Simulation summary

1. WMg (Cmmm), -3% biaxial strain parallel to (010), zero out-of-plane strain: PBEsol electronic density of states near the Fermi level (within about 0.2 eV) 0.525 states/eV per atom, energy relative to the unstrained structure 33.18 meV per atom, direction-averaged in-plane stress σip (positive for tension) -11.41 GPa
2. Al4Co (I4/mmm): LDA electronic density of states near the Fermi level (within about 0.2 eV) 0.436 states/eV per atom
3. Sn2GePb (I212121): revPBE electronic density of states near the Fermi level (within about 0.2 eV) 0.159 states/eV per atom
4. NbTaS4 (P-6m2): PBE+D3(BJ) electronic density of states near the Fermi level (within about 0.2 eV) 0.809 states/eV per atom